| Formula | Symmetry | Case | Method | Result |
|---|---|---|---|---|
| Cd2Pb2Se3Te | P3m1, #156 | - | HSE06+BSE | median optical excitation energy 3.918 eV |
| 4H-SnS2 | P63mc | -2% uniaxial strain along [11-20] | rev-vdW-DF2 | median optical excitation energy 4.885 eV; strain energy per atom 3.427 meV/atom; uniaxial stress (+ tensile, − compressive) -2.375 GPa |